Computed values

Within DD-r2SCANH, Fe substituting for Se (site 1 of 2) in β-SeO2 (space group Pmc21) (12.5% Fe) (remark: doubtful) is found to have a theoretical widest gap near the Fermi level of 2.470 eV. Within r2SCAN+rVV10, HfTi3Si4 (space group Pmc21) is found to have a volume of 15.3 Å³ per atom. The (100) surface of RbNbAsO5Cl (space group P4/nmm) (10.0 Å film) was studied in HSE03 (remark: doubtful: it includes the strain energy of another functional's geometry), where its surface energy equals 0.46 J/m². A (11$\bar{2}$0) slab of CuNi$_{2}$Ru (space group R3m) (5.1 Å thick film) was studied in HSE, where its density of states within about 0.2 eV of the Fermi level equals 0.331 states/eV per atom, its spin polarisation near the Fermi level equals -18.34 % and its largest spin moment on one atom equals 1.672 μB. A (010) slab of Mo$_{2}$NbTa (space group Cmm2) (11.4 Å thick film) was studied in r²SCAN, where its work function equals 4.62 eV. Within HSE, a substitutional N impurity at the C site (N$_{C}$) (site 5 of 6) in TiTa$_{2}$Si$_{3}$C$_{6}$ (space group P3m1) (1/18 substitution) is found to have a density of states within about 0.4 eV of the Fermi level of 0.229 states/eV per atom. A (100) slab of gadolinium oxide chloride (GdOCl) (space group P4/nmm) (7.8 Å thick film) was studied in GGA-PBEsol, where its mean distance to the nearest neighbour equals 2.412 Å, its distance between the film's outermost nuclei equals 5.995 Å and its shortest distance between two atoms equals 2.154 Å. Within optPBE-vdW, Pt$_{4}$Ti$_{3}$Si$_{4}$ (space group C2/m) is found to have a density of states within about 0.4 eV of the Fermi level of 0.551 states/eV per atom. A (10$\bar{1}$1) slab of Al$_{6}$PtLa$_{2}$Si$_{4}$ (space group R$\bar{3}$m) (3.6 Å thick film) was studied in HSE, where its theoretical band gap equals 0.00 eV. Within r²SCAN, a (110) slab of VNb$_{3}$ (space group Fm$\bar{3}$m) (9.1 Å thick film) is found to have a surface energy of 2.24 J/m². Within DFT-LDA, a (0001) film of Pd3Ni (about 9 Å thick) is found to have a density of states within about 0.2 eV of the Fermi level of 1.967 states/eV per atom, a spin polarisation near the Fermi level of -62.94 % and a largest spin moment on one atom of 0.919 μB. Within GGA-PBEsol, the neutral point defect V_Ga (12-fold site) in Ga5CoDy (space group #123) (28-atom cell, from the pure elements) is found to have a defect formation energy of 1.69 eV. Within HISS, a (101) slab of Zn$_{2}$AgY$_{3}$ (space group P4/mmm) (10.1 Å thick film) is found to have a work function of 3.36 eV. Within r²SCAN, a substitutional Cr impurity at the Ti site (Cr$_{Ti}$) (site 2 of 2) in γ-trititanium pentaoxide (space group C2/c) (1/12 substitution) (remark: doubtful: the cells may be in different spin or electronic states, so their differences needn't come from the stated change) is found to have a density of states within about 0.4 eV of the Fermi level of 0.474 states/eV per atom. Within HSE, RuCaSrH$_{6}$ (space group F$\bar{4}$3m) is found to have a bulk modulus of 56 GPa. A (110) slab of SnRu (space group Pm$\bar{3}$m) (9.0 Å thick film) was studied in r²SCAN, where its theoretical band gap equals 0.00 eV.